ordered PbS0.5Se0.5, free-standing 2D crystal, uniaxial strain ε_yy = -1%, y in-plane and ⊥ shortest lattice vector by DFT (PBE) -> in-plane transverse strain 0.443 %
PdPtSi2 (P2_1/m, no. 11) by PET-OMat-S (machine-learned potential) -> bulk elastic modulus 157 GPa
KBiTi2O6 (P4/mmm) by WC -> theoretical band-gap energy 1.81 eV [observed: K0.5Bi0.5TiO3 (alloy, P4mm): optical gap 3.01 eV (ceramic, direct-gap Tauc plot, UV-visible Tauc plot)]
ferroelectric NbLiO3, -3% isotropic strain within the (11-20) plane by DFT (PBEsol) (remark: doubtful) -> harmonic average of the effective mass of holes over crystal directions 2.081 m_0
tetragonal TiCaO3 (I4/mcm, no. 140), -2.4% isotropic strain within the (001) plane by r2SCAN meta-GGA -> lattice strain perpendicular to the (001) planes 1.629 %
BeLiAs (P4/nmm, no. 129), uniaxially strained by -1% along [100] by GLLB-SC -> theoretical lowest direct band-gap energy E_dir 2.135 eV
MnNaCs2F6 (Fm-3m, no. 225) by DFT (PBE) (remark: doubtful: it includes the strain energy of another functional's geometry) -> E_form -2.88 eV/atom
SnPb2S2Te (Immm, no. 71) by DFT-LDA -> frequency of the lowest Γ-point optical mode (negative values denote imaginary frequencies) -49.70 cm⁻¹